Calculated properties

With DFT (PBE), we obtain for Bi2RuFeO6 (space group R3) (-0.8% biaxial strain in the (0001) plane) a mean atomic volume of 12.8 Å³ per atom.

With PET-OMAD-S (machine-learned potential), we obtain for TaNbP2 (space group P4/mmm) a mean atomic volume of 15.8 Å³ per atom.

With PET-MAD-S 1.6 (machine-learned potential), we obtain for In3NP2 (space group P3m1) a mean atomic volume of 22.1 Å³ per atom.

With PBE+U, we obtain for AlCu$_{2}$O$_{4}$Sc (space group C2/m) a mean atomic volume of 11.7 Å³ per atom.